DFT results

HfI₄ + HN(CH₃)₂ → Hf(N(CH₃)₂)I3 + HI (protonolysis, gas phase) by ωB97X-D3(BJ) => new Hf–N bond length in the first product 1.97 Å, MBO(Hf–N) for the new bond in the first product 1.24, Hirshfeld charge q(Hf) in the first product 0.48 e, newly formed H–I bond distance in product 2 1.61 Å, H–I Mayer bond order in the second product (new bond) 0.99
TS1 for aqueous HF cleavage of the Hf-N bond in HfF₃-NH₂, a cluster for the oxidised Hf nitride surface, 3 further explicit waters, etchant at 1 mol/L, a path on which the metal first binds the new group; at this point: Hf-F forms and H transfer by B3LYP-D4/C-PCM => length of the Hf–N bond to the leaving group 2.360 Å, imaginary frequency magnitude 102 cm-1, Hf-F distance (forming bond) 2.738 Å, ∠(forming bond, bond to LG) 129 °